First-principles data

When Cs2AuTlI6 in P4/mmm, no. 123 (at 8 GPa) is calculated with PBEsol (remark: doubtful), the DOS near E_F (about ±0.2 eV) is 0.165 states/eV per atom.

When CrCTe in Cmc21 (on the lattice of MoCTe) is calculated with PBE+D3(BJ), the DOS near E_F (about ±0.2 eV) is 0.454 states/eV per atom, the spin polarization ratio near the Fermi energy is 24.23 % and the max. atomic spin moment m_s is 2.030 Bohr magnetons.

When GaYN2 in P4/mmm, no. 123 is calculated with optB86b-vdW (remark: doubtful), the DOS near E_F (about ±0.2 eV) is 0.147 states/eV per atom.

We ran PBE on HfZrMo2N4 in Pmm2, no. 25 and found that its DOS near E_F (about ±0.2 eV) is 0.585 states/eV per atom.

When AgCuAl3 in Cm (+2.4% uniaxial strain along [100], other dimensions held) is calculated with PBEsol, the DOS near E_F (about ±0.2 eV) is 0.333 states/eV per atom, the elastic strain energy is 3.913 meV/atom and the σ_uniaxial (tensile > 0) is 3.160 GPa.

We ran LAK on HfSeTe in P3m1, no. 156 and found that its DOS near E_F (about ±0.2 eV) is 0.121 states/eV per atom.

When NiCuAl in P3m1, no. 156 is calculated with PBEsol, the DOS near E_F (about ±0.2 eV) is 0.532 states/eV per atom, the avg. Fermi velocity v_F is 4.926 10⁵ m/s, the arithmetic mean of the Voigt and Reuss shear moduli is 58.51 GPa, the E_Hill is 155.4 GPa, the elastic stiffness constant C11 is 230.8 GPa and the elastic stiffness constant C12 is 107.3 GPa.

We ran PBE on SnBi in I-4m2, no. 119 (+3.6% biaxial strain in the (100) plane) and found that its DOS near E_F (about ±0.2 eV) is 0.542 states/eV per atom, its avg. Fermi velocity v_F is 11.57 10⁵ m/s and its direction-averaged in-plane stress σ_ip (positive for tension) is 0.393 GPa.